{"compound": "alpha-Al2O3", "space_group": "No. 167", "system": "(Zn_Al–C_Al) defect complex, charge 0", "method": "r²SCAN", "atoms-in-molecules (AIM) charge of one aluminum atom 3.9 Å from the defect's center [e]": 2.53, "atoms-in-molecules (AIM) charge of one aluminum atom 4.2 Å from the defect's center [e]": 2.52, "atoms-in-molecules (AIM) charge of one aluminum atom 5.0 Å from the defect's center [e]": 2.52}
{"compound": "AlN(0001), with NH2 on three in four of the top Al atoms and NH3 on the rest", "system": "Al atom (bonded to O and 2 C, and to N of the surface) of intact adsorbed AlMe2(OiPr), coverage 1.00 per nm²", "method": "r²SCAN on r²SCAN+rVV10 geometries", "remark": "the slab has an unscreened polarization field", "atoms-in-molecules (AIM) charge on Al in the ground state [e]": 2.36, "Bader charge on Al in the core-hole state, including the charge of the hole [e]": 2.54, "Bader electrons gained by the adsorbate upon core-hole creation (overestimates the charge transfer)": 0.21}